Simulation summary

* clean α-Al₂O₃(0001) surface, surface Al atom (bonded to 3 O, and to O of the adsorbate; 0.3 Å above the adsorbate-free surface's top heavy atom) beside intact adsorbed acetylacetone (enol), 0.73 nm⁻² coverage: r2SCAN ΔSCF on r2SCAN+rVV10 geometries (remark: at best metastable, as a reacted form is lower) Al 2p3/2 chemical shift referenced to the substrate's own Al 2p3/2 line -0.07 eV, initial-state component of the Al 2p3/2 binding energy shift with respect to the substrate line -0.43 eV, final-state contribution to the Al 2p3/2 core-level shift relative to the substrate peak 0.36 eV